Simulation summary

In experiments on In0.5Al0.5N (alloy, wurtzite, P63mc), the optical gap is 2.56 eV (film, sputtered on sapphire, degenerate n-type 10^20-10^21 cm-3, Burstein-Moss shifted). According to DFT-HSE06, ordered In$_{0.5}$Al$_{0.5}$N [#156] (-0.75% uniaxial strain along [0001]) has a calculated smallest direct gap of 1.802 eV.